DFT results

β-Si3N4, Si-site Ta (TaSi), charge 0, spin 1/2, about Cs symmetry, nucleus: N with 2 Si at 1.69 to 1.71 Å and 1 Ta at 1.94 Å, 1.94 Å from the atom with the most spin, mean of 2 alike; PBEsol on HSE06 geometries; isotropic part of the nitrogen-14 hyperfine tensor -0.57 MHz; b(¹⁴N) in A∥ = a + 2b 1.06 MHz; quadrupolar coupling constant C_Q for nitrogen-14 0.99 MHz; local spin population from Voronoi analysis 0.042 electrons
GaN, Ga-site Mg paired with a vacant Ga site (MgGa–VGa), charge -1, spin 3/2, about C1 symmetry, nucleus: N with 3 Ga at 1.93 Å, 3.51 Å from the atom with the most spin; DD-PBE0 on HSE06 geometries; isotropic part of the nitrogen-14 hyperfine tensor 11.0 MHz; b(¹⁴N) in A∥ = a + 2b 11.7 MHz; quadrupolar coupling constant C_Q for nitrogen-14 3.56 MHz; local spin population from Voronoi analysis 0.764 electrons